First-principles data

Cu8Li3Zn3 (No. 12) by PBEsol -> calculated E_g 0.00 eV
Rb2MgClBr3(100) surface (No. 71), film 7.5 angstroms in thickness by PET-OMAD-S (machine-learned potential) -> specific surface energy 0.20 J/m^2
MgCd2STe2(010) surface (No. 8), film 4.4 angstroms in thickness by PBEsol -> calculated E_g 2.42 eV
TaMoN (No. 129), Hf replacing Mo (Hf(Mo)), substituted fraction x = 1/8 by mBEEF (remark: doubtful: it includes the strain energy of another functional's geometry) -> substitutional energy 0.43 eV